DFT results

Crystal; Space group; Functional; ΔE_mix vs. Pm3̄m Fe₃Ga and Pm3̄m Fe₃Al [meV per atom]; ν_VRH; Polycrystalline P-wave velocity [km/s]; Transverse wave speed c_T in a polycrystalline solid [km/s]; Θ_D (elastic) [K]
Fe9Al2Ga; P-3m1; PBEsol; 1.218; 0.353; 5.946; 2.837; 418.8